Simulation summary

ScTa<sub>2</sub>S<sub>6</sub> [C2/m], (001) face | r²SCAN+rVV10 | work function 5.41 eV
Mn2Fe3Co4 [I4/mmm], (001) surface | r2SCAN | work function 3.65 eV